Calculations on Ge4Y3 (Cmcm) with DFT (r2SCAN) yield a net magnetization of 0.0 μB/atom. Measurements on BeAl2O4 (Pnma) find a formation enthalpy of -3.406 eV/atom (chrysoberyl). With DFT (r2SCAN), we obtain for chrysoberyl (beryllium aluminate) an enthalpy of formation of -3.2 eV atom⁻¹. Calculations on FGaH2O2 (P-1) with DFT (r2SCAN) yield an energy separation to the next conduction band at the CBM of 2.63 eV, a smallest separation ΔE_min to the next band for near-edge hole states of 0.00 eV, a minimum eigenvalue of the hole effective-mass tensor of 1.64 m₀, a m_h* along the heaviest direction of 40.8 m₀, a depth of the highest opposite-spin valence state below the valence band maximum of 0.00 eV and a vertical energy spacing from the valence band edge to the next band below of 0.10 eV. Calculations on Ba4O5Rb2 (P-3m1) with r2SCAN+rVV10 yield a G-modulus of 20 GPa and an E-modulus of 50 GPa. Calculations on AgGdHg22Mg8Te32 (Cm) with r2SCAN+rVV10 yield a bulk elastic modulus of 37 GPa. Calculations on Fe3Al2N3 (P-3m1) with DFT (r2SCAN) yield a calculated density of 5.14 g cm⁻³, an energy above the lowest-energy combination of other phases of 490 meV atom⁻¹, an E_coh of 4.81 eV atom⁻¹ and an electronic density of states at the Fermi level N(E_F) of 0.44 per eV per atom. Calculations on CuInSe2Te2Zn2 (C2) with r2SCAN+rVV10 yield a calculated density of 5.75 g cm⁻³, an energy above the lowest-energy combination of other phases of 38 meV atom⁻¹ and an E_coh of 3.10 eV atom⁻¹. With r2SCAN+U, we obtain for GeLiO4V (Imma) a calculated density of 4.74 g cm⁻³ and an energy above the lowest-energy combination of other phases of -17 meV atom⁻¹.